1. reaction Sc(CH3C(O)CHC(CH2)O)(acac)* → Sc(acac)* + CH3C(O)CHC(CH2)O* on Sc/Si-terminated ScSi(010) (axes c < a < b), acac: acetylacetonate: harmonic transition-state theory on r2SCAN+rVV10//rev-vdW-DF2 (remark: the same calculation in rev-vdW-DF2 missed its lab check on barriers; only an estimate, as no saddle converged) base-10 logarithm of the forward reaction rate constant in s⁻¹ at 200 °C -13.1, base-10 logarithm of the forward reaction rate constant in s⁻¹ at 300 °C -8.6, base-10 logarithm of the forward reaction rate constant in s⁻¹ at 400 °C -5.5, 300 °C reverse rate constant per site at unit coverages, log10(k/s⁻¹) 6.2
2. HCOOH(a) → COOH(a) + H(a) on Ru(0001) precovered with 0.6 p-cymene/nm², 1.59 nm² cell, cymene: p-cymene: harmonic transition-state theory on optB88-vdW//rev-vdW-DF2 (remark: the same calculation in rev-vdW-DF2 missed its lab check on clean surfaces' barriers) base-10 logarithm of the forward reaction rate constant in s⁻¹ at 200 °C 9.8, base-10 logarithm of the forward reaction rate constant in s⁻¹ at 300 °C 10.3, base-10 logarithm of the forward reaction rate constant in s⁻¹ at 400 °C 10.6, 300 °C reverse rate constant per site at unit coverages, log10(k/s⁻¹) 3.1
3. dissociation of adsorbed SiHBr₃ into SiHBr₂* and Br* on Si-terminated Mo₅Si₃(110): harmonic transition-state theory on RPBE//rev-vdW-DF2 (remark: the reactant is unbound in this method, so this means little) base-10 logarithm of the forward reaction rate constant in s⁻¹ at 200 °C 7.8, base-10 logarithm of the forward reaction rate constant in s⁻¹ at 300 °C 8.6, base-10 logarithm of the forward reaction rate constant in s⁻¹ at 400 °C 9.2
4. the reaction Co(iPr-dad)2* → Co(iPr-dad)* + iPr-dad* on Co/Si-terminated CoSi(100) precovered with 15.4 Si per nm², 1.56 nm² cell, iPr-dad: 1,4-diisopropyl-1,4-diazabutadiene: harmonic transition-state theory on r2SCAN+rVV10//rev-vdW-DF2 (remark: the same calculation in rev-vdW-DF2 missed its lab check on clean surfaces' barriers; the surface itself rearranges; an adsorbed state may be short-lived; the barrier may be far too high, as the path may not begin at the reactant's lowest pose; the energy of spin polarization is rev-vdW-DF2's; the layer is metastable; only an estimate, as no saddle converged; the slab's lower magnetic state isn't used) base-10 logarithm of the forward reaction rate constant in s⁻¹ at 200 °C 8.0, base-10 logarithm of the forward reaction rate constant in s⁻¹ at 300 °C 8.6, base-10 logarithm of the forward reaction rate constant in s⁻¹ at 400 °C 9.0
5. Pt–CH₂CHCH₂ bond cleavage in adsorbed Pt(CH₂CHCH₂), giving Pt* + CH₂CHCH₂*, on Pt(111): harmonic transition-state theory on RPBE//rev-vdW-DF2 base-10 logarithm of the forward reaction rate constant in s⁻¹ at 200 °C 2.0, base-10 logarithm of the forward reaction rate constant in s⁻¹ at 300 °C 3.8, base-10 logarithm of the forward reaction rate constant in s⁻¹ at 400 °C 5.1, 300 °C reverse rate constant per site at unit coverages, log10(k/s⁻¹) 9.2
6. surface dissociation step Al(C₂H₅)₂F* + * → Al(C₂H₅)₂* + F* on Al/Ru-terminated RuAl(110): harmonic transition-state theory on optB88-vdW//rev-vdW-DF2 (remark: the same calculation in rev-vdW-DF2 missed its lab check on barriers) base-10 logarithm of the forward reaction rate constant in s⁻¹ at 200 °C 7.8, base-10 logarithm of the forward reaction rate constant in s⁻¹ at 300 °C 8.8, base-10 logarithm of the forward reaction rate constant in s⁻¹ at 400 °C 9.4, 300 °C reverse rate constant per site at unit coverages, log10(k/s⁻¹) 12.9, common logarithm of the reaction probability per molecule striking the surface from the gas at 300 °C 0.0
7. the reaction Ti(N(CH3)2)* + H* → Ti* + HN(CH3)2* on Si/Ti-terminated Ti5Si3(0001): harmonic transition-state theory on r2SCAN+rVV10//rev-vdW-DF2 (remark: the same calculation in rev-vdW-DF2 missed its lab check on barriers; run without spin, with rev-vdW-DF2's change with spin added; the program warned about an electronic state; the saddle is only one stage's, and another may be higher; DFT didn't follow the whole path) log10 k_fwd (s⁻¹ per site, unit coverages) at 200 °C -8.9, log10 k_fwd (s⁻¹ per site, unit coverages) at 300 °C -5.0, log10 k_fwd (s⁻¹ per site, unit coverages) at 400 °C -2.2, 300 °C reverse rate constant per site at unit coverages, log10(k/s⁻¹) 10.8
8. surface dissociation step CH₃N(CH₃)CH₂CH* + * → CH₃N(CH₃)CHCH* + H* on Co/Si-terminated CoSi₂(110): harmonic transition-state theory on r2SCAN+rVV10//rev-vdW-DF2 (remark: the same calculation in rev-vdW-DF2 missed its lab check on barriers) base-10 logarithm of the forward reaction rate constant in s⁻¹ at 200 °C 8.0, base-10 logarithm of the forward reaction rate constant in s⁻¹ at 300 °C 9.0, base-10 logarithm of the forward reaction rate constant in s⁻¹ at 400 °C 9.6, 300 °C reverse rate constant per site at unit coverages, log10(k/s⁻¹) 7.2
9. conversion of the ring species cyclo[CCHCH(O)CHCH]* to cyclo[CCCHCH(O)CH]* with release of H* onto Rh(100): harmonic transition-state theory on rev-vdW-DF2 (remark: this method missed its lab check on barriers) base-10 logarithm of the forward reaction rate constant in s⁻¹ at 200 °C 8.1, base-10 logarithm of the forward reaction rate constant in s⁻¹ at 300 °C 9.1, base-10 logarithm of the forward reaction rate constant in s⁻¹ at 400 °C 9.7, 300 °C reverse rate constant per site at unit coverages, log10(k/s⁻¹) 8.9
10. H-abstraction step of adsorbed Mo((CH₃)₃CN)2(N(CH₃)₂)2 on Mo(110) at an Si areal density of 14.3 nm⁻², yielding Mo((CH₃)₃CN)2(CH₃NCH₂)(N(CH₃)₂)* and H*, supercell area of 1.75 nm²: harmonic transition-state theory on rev-vdW-DF2 (remark: this method missed its lab check on clean surfaces' barriers; an adsorbed state may be short-lived) base-10 logarithm of the forward reaction rate constant in s⁻¹ at 200 °C -3.2, base-10 logarithm of the forward reaction rate constant in s⁻¹ at 300 °C -0.3, base-10 logarithm of the forward reaction rate constant in s⁻¹ at 400 °C 1.7
11. reaction Si2Cl6* → 2 SiCl3* on Ni-terminated δ-Ni2Si(100) (axes b < a < c) precovered with 1.9 CH2CHCH2 per nm², supercell area of 1.05 nm²: harmonic transition-state theory on r2SCAN+rVV10//rev-vdW-DF2 (remark: the same calculation in rev-vdW-DF2 missed its lab check on clean surfaces' barriers; the barrier may be too high, as the path starts above the reactants' lowest state; the layer rearranges into a higher form than its reference, and a lower one may exist; may be too fast, as any rise to the separated fragments isn't counted) base-10 logarithm of the forward reaction rate constant in s⁻¹ at 200 °C -9.5, base-10 logarithm of the forward reaction rate constant in s⁻¹ at 300 °C -5.4, base-10 logarithm of the forward reaction rate constant in s⁻¹ at 400 °C -2.5, decadic logarithm of the reactive sticking coefficient at 300 °C in the absence of blocking by the layer -12.9
12. the reaction Zr(MeCp)* → Zr(cyclo[C(CH3)CHCCHCH])* + H* on Al-terminated D023-ZrAl3(110): harmonic transition-state theory on optB88-vdW//rev-vdW-DF2 (remark: the same calculation in rev-vdW-DF2 missed its lab check on barriers) base-10 logarithm of the forward reaction rate constant in s⁻¹ at 200 °C -5.5, base-10 logarithm of the forward reaction rate constant in s⁻¹ at 300 °C -2.4, base-10 logarithm of the forward reaction rate constant in s⁻¹ at 400 °C -0.2, 300 °C reverse rate constant per site at unit coverages, log10(k/s⁻¹) 2.4
13. dissociation of adsorbed CH₃N(CH₂)CH₃ into CH₃N(CH₂)CH₂* and H* on Al-terminated NiAl(100): harmonic transition-state theory on rev-vdW-DF2 (remark: this method missed its lab check on barriers) base-10 logarithm of the forward reaction rate constant in s⁻¹ at 200 °C 2.8, base-10 logarithm of the forward reaction rate constant in s⁻¹ at 300 °C 4.4, base-10 logarithm of the forward reaction rate constant in s⁻¹ at 400 °C 5.6, 300 °C reverse rate constant per site at unit coverages, log10(k/s⁻¹) -2.0
14. SiBr₃I* → SiBr₂I* + Br* on Si-terminated HfSi(210) (b < c < a): harmonic transition-state theory on RPBE//rev-vdW-DF2 (remark: an adsorbate has partly split; a pose with a barely broken bond is lower; a lower path, on which other bonds change too, may exist; the barrier may be too low, as DFT didn't follow the whole path; it probably has a faster way to split) base-10 logarithm of the forward reaction rate constant in s⁻¹ at 200 °C 8.8, base-10 logarithm of the forward reaction rate constant in s⁻¹ at 300 °C 9.3, base-10 logarithm of the forward reaction rate constant in s⁻¹ at 400 °C 9.6
15. reaction CHCHCHCHCHCCHCH* → CHCHCCHCH* + CHCHCH* on Al/Cu-terminated η2-CuAl(001) (axes b < c < a): harmonic transition-state theory on RPBE//rev-vdW-DF2 (remark: the surface itself rearranges) base-10 logarithm of the forward reaction rate constant in s⁻¹ at 200 °C 1.7, base-10 logarithm of the forward reaction rate constant in s⁻¹ at 300 °C 3.6, base-10 logarithm of the forward reaction rate constant in s⁻¹ at 400 °C 5.0, 300 °C reverse rate constant per site at unit coverages, log10(k/s⁻¹) 0.8
16. Si₂H₆* → SiH₃SiH₂* + H* on the Si-terminated Mo₃Si(110) surface with 3.7 N(CH₃)₂/nm² preadsorbed, supercell area of 1.35 nm²: harmonic transition-state theory on r2SCAN+rVV10//rev-vdW-DF2 (remark: the same calculation in rev-vdW-DF2 missed its lab check on clean surfaces' barriers; the layer rearranges into a higher form than its reference, and a lower one may exist; an adsorbate has partly split; an adsorbed state may be short-lived; the saddle has no imaginary mode on a rigid slab; the search may have missed a lower arrangement of the layer) base-10 logarithm of the forward reaction rate constant in s⁻¹ at 200 °C 11.9, base-10 logarithm of the forward reaction rate constant in s⁻¹ at 300 °C 12.1, base-10 logarithm of the forward reaction rate constant in s⁻¹ at 400 °C 12.2